DFT-PBE gives YSc<sub>3</sub>Ga<sub>2</sub>N<sub>6</sub> (Pmm2) a hole effective mass m<sub>h</sub>* harmonically averaged over directions of 0.446 m₀.